DFT results

Formula; Space group; Functional; Remark; ΔH_f [eV/atom]
hafnium zirconium nitride HfZrN2; P-6m2; LDA; doubtful: it includes the strain energy of another functional's geometry; -2.13